Calculated properties

ZrRu6Si5 [Cmmm] by r2SCAN+SOC -> calculated band gap 0.00 eV
Zr4Te5S [C2/m], +3% biaxial strain in the (010) plane by PBEsol -> density of states within about 0.2 eV of the Fermi level 0.372 states/eV per atom, energy relative to the unstrained cell 16.71 meV/atom, mean in-plane stress, positive in tension 3.253 GPa
monoclinic ZrTi2Se6 [C2/m] by r2SCAN-L (remark: doubtful: it includes the strain energy of another functional's geometry) -> formation energy -1.31 eV/atom
trigonal InAl3As2P2 [P3m1], -1% strain applied along the [11-20] axis by r2SCAN -> calculated smallest direct gap 2.113 eV